DFT results

Al2Co2Ir2MnHf (space group P-4m2, tetragonal); MACE-MPA-0 (machine-learned potential); shear modulus (VRH average): 77.37 GPa; polycrystalline Young's modulus (Hill): 205.2 GPa; elastic stiffness c11: 325.5 GPa; elastic stiffness c12: 87.63 GPa; elastic stiffness c13: 177.3 GPa; elastic stiffness c33: 232.1 GPa